- ZnFe3C (R-3m), (10-11) surface plane: r2SCAN meta-GGA surface formation energy 1.95 J m-2
- Ti2Al6Mg6SrO20 (R-3): r2SCAN+U heat of formation -3.23 eV atom⁻¹